Calculated properties

## α-cristobalite SiO2(101) with 4.9 single silanols per nm², reaction O-H* + SiMe3(NC4H8) → O-SiMe2(NC4H8)* + CH4 (first ligand exchange), 1.63 nm² cell
r2SCAN+rVV10 results
remark: not checked against measurements
adsorption energy before reaction, E(adsorbed) − E(separated): -1.06 eV
net reaction energy including product desorption, from separated reactants to separated products: -1.85 eV
energy of reaction from isolated reactants to isolated products, at the best site identified: -2.13 eV
energy of the adsorbed products relative to the separated reactants, before desorption: -2.02 eV
E$_{des}$ of the gaseous product: 0.17 eV

## clean (110)-oriented GaP surface, reaction PH3(g) → PH2* + H* (dissociative adsorption; PH2 goes to the Ga atom and H to the P atom) at two bonded surface atoms (bare Ga and bare P), computational cell spanning 1.25 nm^2
RPBE//r2SCAN+rVV10 results
remark: not checked against measurements
E(pre-reaction complex) − E(surface) − E(gas-phase reactant): -0.25 eV
reaction energy ΔE (separated reactants → product): -0.26 eV

## clean Ge(001) 2×1, reaction SbH3(g) → SbH2* + H* (dissociative adsorption) at neighbouring atoms of two dimers in one row (bare Ge and bare Ge), 2.56 nm² simulation cell
HSE06-D3(BJ)//r2SCAN+rVV10 results
remark: not checked against measurements
adsorption energy before reaction, E(adsorbed) − E(separated): -1.03 eV
reaction energy from separated reactants to product: -1.85 eV

## α-AlF3(01-12) with one added AlF3 unit, ligand transfer F* + BCl3 → Cl* + BFCl2, which hands Cl to the added Al atom (originally bonded to 5 F; already with 2 Cl in place of as many F), 1.92 nm² cell
HSE06-D3(BJ)//r2SCAN+rVV10 results
remark: not checked against measurements
E$_{ads}$ of the reactant prior to reaction (more negative = stronger binding): -1.03 eV